{"compound": "α-cristobalite SiO₂(101) surface with 4.9 single silanol groups per nm²", "system": "band of the bend of CH bonded to two C and Hf (mixed with the C-C stretch of CH bonded to two C and Hf; the highest in wavenumber of 6 such; 4 modes per cell) at the reacting site after the step O-H* + HfCp2Cl2 → O-Hf(C5H5)2Cl* + HCl, 1.6 nm² per periodic cell", "method": "PBEsol", "remark": "not checked against measurements; the product may have lower forms; rough, from few k-points", "infrared intensity per cell, sum of the two in-plane polarizations [km/mol]": 17}